Computed values

Crystal & Symmetry & System & Method & Remark & Result \\
\hline
BT2 (BaTi₂O₅) & Pnma, no. 62 & interstitial Ba (Baᵢ) & HSE06 hybrid DFT & further charges may be stable & transition level above valence band (+2/+1) 3.90 eV; transition level below conduction band (+2/+1) 0.64 eV \\
weberite-type La3TaO7 & Cmcm & (011) surface, ending in O over 2 O, from the bulk band edges & HSE06 hybrid DFT & - & ionization potential 6.62 eV \\
monoclinic zirconium(IV) oxide & P2₁/c, no. 14 & Zr-site vacancy adjacent to Cl replacing O (V_{Zr}–Cl_{O}) & HSE06 hybrid DFT & Cl_O–v_Zr can rearrange into a lower defect & transition level above valence band (-1/-3) 2.01 eV; transition level below conduction band (-1/-3) 3.19 eV \\
CdCu₂Se₃SnTe & Cm, no. 8 & Mg replacing Cu (Mg_{Cu}) & r2SCAN+rVV10 with HSE06 band edges & - & transition level above valence band (+1/0) 0.59 eV; transition level below conduction band (+1/0) 0.01 eV \\
bismuth octaborate (Bi₂B₈O₁₅) & P1̄, no. 2 & (001) facet, top layer O, then BiB₂O₂ & r2SCAN meta-GGA & - & calculated gap at face 4.12 eV \\
BaMoO4 & I41/amd & (110) surface, ending in 2 O over BaMo & r2SCAN meta-GGA & - & calculated gap at face 4.00 eV \\
GaInS₃ & Cmc2₁, no. 36 & Mg replacing In (Mg_{In}), in the growth limit that most favours this defect & r2SCAN+rVV10 with HSE06 band edges & further charges may be stable & formation energy with Fermi level at valence band top (charge +3) 0.53 eV; formation energy with Fermi level at valence band top (charge +1) 0.63 eV; formation energy with Fermi level at valence band top (charge 0) 1.15 eV; formation energy with Fermi level at valence band top (charge -1) 1.76 eV \\
Ba2TiO4 & P21/c & Ta on Ti's site, in the growth that favours it most & r2SCAN with HSE06 band edges & further charges may be stable & formation energy with Fermi level in mid gap -0.77 eV \\
CoAsS & Pmn21 & (001) surface, ending in S over Co & r2SCAN meta-GGA & - & work function 5.19 eV \\
NaCl-type scandium monoselenide & - & Ba in dilute solid solution & r2SCAN meta-GGA & it replaces Sc & heat of solution at saturation 1.62 eV; change of volume 27.5 Å³ per solute atom \\
F₅InSr (112̄) surface & C2/c, no. 15 & top layer F, then F and F, from the bulk band edges & r2SCAN meta-GGA & - & electron affinity 3.35 eV \\
half-Heusler BiNiY (100) surface & - & top layer Ni, then YBi and, on the other side, top layer YBi, then Ni & r2SCAN meta-GGA & - & mean surface energy 1.21 J/m²; mean tensile surface stress averaged over directions 0.1 N/m \\
D03 TaW₃ & - & Pd in dilute solid solution & r2SCAN meta-GGA & it replaces W & heat of solution at saturation 1.57 eV; change of volume -0.1 Å³ per solute atom \\
SnAs₀.₅Te₀.₅ & Fm3̄m, no. 225 & chemically disordered alloy & r2SCAN+rVV10 & - & formation energy -0.14 eV/atom \\
zinc monoselenide (ZnSe) & - & Zn-site vacancy adjacent to Cl replacing Se (V_{Zn}–Cl_{Se}) & HSE06 hybrid DFT & the host may rearrange around Cl_Se–v_Zn(+1) & net spin moment (charge +1) 0 μB \\
MgO & Fm-3m & Mn migration by the interstitial mechanism, rock-salt, charge +2, unpaired electrons: 5 & HSE06 hybrid DFT & - & migration barrier (in all three dimensions) 0.69 eV \\
2H-niobium(IV) sulfide & P6₃/mmc, no. 194 & S diffusion via vacancies, ion charge: -2, path: the easiest & r2SCAN+rVV10 on a learned potential's paths & - & migration barrier 0.94 eV \\
InGaZnO4 & P2/m & N on O's site next to Si on Ga's site, an ordered alloy & HSE06 hybrid DFT & shallow levels aren't counted & highest stable charge 3 e; lowest stable charge 0 e \\
aluminium trifluoride (AlF₃) & P4/mbm, no. 127 & (110) facet, top layer 2 F (out of 3 F), then F (out of 3 F) and Al₂F₂, from the bulk band edges & HSE06 hybrid DFT & - & electron affinity 4.29 eV \\
Zr₀.₆₃₃Hf₀.₃₆₇S₃ & P2₁/m, no. 11 & chemically disordered alloy & HSE06 hybrid DFT & - & calculated band gap with spin-orbit coupling 1.96 eV; calculated least direct gap 2.04 eV; calculated gap bowing 0.05 eV \\
BiLa₃Se₆ (010) surface & Cmc2₁, no. 36 & top layer 3 Se, then Bi, from the bulk band edges & r2SCAN+rVV10 & - & ionization potential 6.19 eV \\
Cd₅HgO₆ (101̄) surface & C2/m, no. 12 & top layer Cd5HgO6, then Cd5HgO6 & r2SCAN meta-GGA & - & outer atoms move out from slab middle (O) 0.03 Å; outer atoms move out from slab middle (Cd) -0.01 Å; outer atoms move out from slab middle (Hg) 0.15 Å \\
2H-BaNiO3 & P63/mmc & Co on Ni's site & r2SCAN with HSE06 band edges & - & transition level above valence band (+1/0) 1.32 eV; transition level below conduction band (+1/0) 1.93 eV; transition level above valence band (0/-1) 2.13 eV; transition level below conduction band (0/-1) 1.12 eV \\
bixbyite In2O3 & Ia-3 & Na on In's site, site 24d at 0.28 0 0.25 & DD-RSH-CAM & further charges may be stable & zero phonon line (hole capture at charge 0) 2.10 eV; relaxation energy (hole capture at charge 0) 1.67 eV; mean phonon energy (hole capture at charge 0) 79 meV; lower bound on the Huang Rhys factor (hole capture at charge 0) 21.3; classical barrier to nonradiative capture (hole capture at charge 0) 0.03 eV \\